gas-phase ligand exchange between MoI₄ and SiCl₄ to form MoClI₃ and SiCl₃I was studied in transition-state theory with Eckart tunneling on r2SCAN-D4//ωB97X-D3(BJ) (remark: not checked against measurements), where its log10 of the rate constant in cm³ molecule⁻¹ s⁻¹ (100 °C, high-pressure limit) equals -31.1, its log10 of the rate constant in cm³ molecule⁻¹ s⁻¹ (200 °C, high-pressure limit) equals -27.6, its log10 of the rate constant in cm³ molecule⁻¹ s⁻¹ (300 °C, high-pressure limit) equals -25.4 and its log10 of the rate constant in cm³ molecule⁻¹ s⁻¹ (400 °C, high-pressure limit) equals -23.7.
Within r2SCAN molecular dynamics, a recoiling Sb atom in Sb2Te3 (tetradymite structure, bonded to 6 Te, 140-atom cell at 0 K, at r2SCAN+rVV10's lattice, kicked along [-0.49 -0.51 1 -0.26], 24° from pointing at a bonded neighbour, on a line that passes 1.3 Å from the Te atom 2.9 Å ahead, one trajectory after a recoil of 13.1 eV) is found to have a distance of the struck atom from its site (at 78.09 fs) of 2.12 Å, a distance of the struck atom from its site (at 113.96 fs) of 2.39 Å, a distance of the struck atom from its site (at 172.74 fs) of 2.62 Å, a distance of the struck atom from its site (at 261.74 fs) of 2.91 Å, a distance of the struck atom from its site (at 389.24 fs) of 3.61 Å and a distance of the struck atom from its site (at 576.74 fs) of 4.14 Å.